Computed values

Compound	Space group	Method	Volume [A^3/atom]
Pb3 Sn1	#160	HISS	39.1